{"compound": "trigonal K3ClBr2", "space_group": "P3m1", "system": "P3m1 atomic arrangement with 31% mixed pairs", "method": "PET-OMAD-S (machine-learned potential)", "E_f [eV per atom]": -1.86}
{"compound": "orthorhombic CoAg2Cu", "space_group": "Ama2", "system": "-1% uniaxial strain parallel to [010]", "method": "SevenNet-l3i5 (machine-learned potential)", "average volume per atom [Å3/atom]": 14.9}